First-principles data

## zinc blende ZnS [F-43m, cubic], S-site I
HSE06 results
shortest I–Zn bond length, q = +1: 2.68 angstrom
displacement of I from the lattice site in charge state +1: 0.01 angstrom